[r2SCAN meta-GGA] VMnSi4 (space group P6422), (11-20) surface, no spin (remark: may be polar): surface formation energy = 2.11 J/m^2
[RPBE] PdTe3(0001) (space group P-3m1, #164): energy of oxygen adsorption with the revised Perdew–Burke–Ernzerhof (RPBE) functional = 1.80 eV, ΔE_OH* (RPBE) = 1.06 eV, O adsorption energy minus OH adsorption energy (RPBE) = 0.74 eV
[HSE06 hybrid DFT] LaYMgO4 (space group Pnma, #62): computed energy gap = 3.79 eV
[r2SCAN meta-GGA] NiPt2Bi3 (space group P6_3/mmc, #194): mean atomic volume = 21.8 Å³ per atom
[r2SCAN meta-GGA] Y3Zr2Sn2Sb(110) (space group Cmcm, #63): r2SCAN E_ads(CH4, molecular) = -0.08 eV
[HSE06 hybrid DFT] CuAu-type In0.5Ga0.5As: computed smallest valence-to-conduction band separation at the same k-point = 0.71 eV, computed Eg^SOC = 0.58 eV; vs expt.: In0.5Ga0.5As (alloy, F-43m): band gap = 0.81 eV, band gap = 0.72 eV (polycrystal, 300 K, direct, n = 5e16 to 2.5e18 cm-3, photoconductivity)
[r2SCAN meta-GGA] Pt11Ge6 (space group C222), neutral Pt vacancy, Pt-rich: E_form = 0.83 eV
[r2SCAN meta-GGA] Mg9In2O12 (space group P-3m1, #164): computed energy gap = 3.51 eV
[DFT (PBEsol)] WMo2 (space group I4/mmm, #139): mean atomic volume = 15.4 Å³ per atom
[DFT (PBEsol)] KBa3Ir2Ta2O12 (space group Pn-3m, #224), neutral vacancy on the oxygen sublattice: ΔM_tot per vacancy = 1.01 μB
[HSE06 hybrid DFT] LiNbSeS (space group P6_3mc, #186): computed energy gap = 1.14 eV
[r2SCAN meta-GGA] Y2W3O12 (space group R-3c, #167): shear modulus of elasticity = 15 GPa, Young's modulus = 41 GPa
[r2SCAN meta-GGA] ZrTi2N3 (space group Immm, #71): ΔHf = -1.89 eV atom⁻¹
[r2SCAN+rVV10] tetragonal LaC2 (space group I4/mmm, #139): crystal density = 5.32 g cm⁻³, formation energy with respect to competing phases = -17 meV per atom, cohesive energy of the solid = 6.88 eV atom⁻¹, electronic DOS g(EF) = 0.33 per eV per atom; vs expt.: density = 5.29 g/cm³ (tetragonal, 298 K)
[r2SCAN meta-GGA] CaThGe3O9 (space group R-3, #148): mean atomic volume = 11.8 Å³ per atom
[r2SCAN meta-GGA] Co4SiP3(10-1) (space group Pm, #6): surface formation energy = 1.82 J/m^2